RPBE//rev-vdW-DF2 run on H2O2* dissociation to OOH* + H* on (CH3)3CN/Mo(110) with 2.9 (CH3)3CN species/nm², A = 1.75 nm² (remark: only an estimate, as no saddle converged; a reactant or product has no intact minimum) finished: transition-state energy relative to the gas-phase reactant = 0.08 eV
r²SCAN+rVV10//rev-vdW-DF2 run on Rh(CH2CHCH2)3* dissociation to Rh(CH2CHCH2)2(CH2CHCH)* + H* on NH/Rh(211) with 7.9 NH species/nm², A = 1.78 nm² (remark: the same calculation in rev-vdW-DF2 missed its lab check on clean surfaces' barriers; the layer rearranges into a higher form than its reference, and a lower one may exist; the barrier may be too low, as DFT didn't follow the whole path; the slab's lower magnetic state isn't used) finished: transition-state energy relative to the gas-phase reactant = -1.18 eV
r²SCAN+rVV10//rev-vdW-DF2 run on HCOOH* → HCOO* + H* on Ru(0001) precovered with 1.3 dmbd nm⁻², 1.59 nm² cell, dmbd: 2,3-dimethylbutadiene (remark: the same calculation in rev-vdW-DF2 missed its lab check on clean surfaces' barriers; any barrier to entering the layer is left out) finished: transition-state energy relative to the gas-phase reactant = -0.76 eV
r²SCAN+rVV10//rev-vdW-DF2 run on the reaction IrCp(CO)2* → Ir(CO)2* + (Cp)* on Ir(111) precovered with 3.7 NH per nm², 1.61 nm² cell (remark: the same calculation in rev-vdW-DF2 missed its lab check on clean surfaces' barriers; the layer has a lower arrangement that the search missed; the search may have missed a lower arrangement of the layer) finished: transition-state energy relative to the gas-phase reactant = -2.94 eV, change in apparent activation energy relative to the clean surface, both measured from the gas phase = 0.74 eV
rev-vdW-DF2 run on reaction NiCp2* → Ni(cyclo[CCHCHCHCH])(Cp)* + H* on Ni/Si-terminated NiSi(111) precovered with 7.8 Ni per nm², A = 1.54 nm² (remark: this method missed its lab check on clean surfaces' barriers; the barrier may be far too high, as the path may not begin at the reactant's lowest pose) finished: transition-state energy relative to the gas-phase reactant = -2.02 eV
rev-vdW-DF2 run on the reaction SiHCl3* → SiCl3* + H* on Si-terminated Mo3Si(110) precovered with 8.9 C per nm², 1.35 nm² cell (remark: this method missed its lab check on clean surfaces' barriers; the surface itself rearranges; may include a further rebuilding of the surface; any barrier to entering the layer is left out) finished: transition-state energy relative to the gas-phase reactant = 0.13 eV